At the DFT-PBEsol level, TaKO$_{3}$ in No. 15 shows a calculated band gap of 3.41 eV. As measured, TaKO3 (Pm-3m) has a band gap of 3.6 eV (n-type).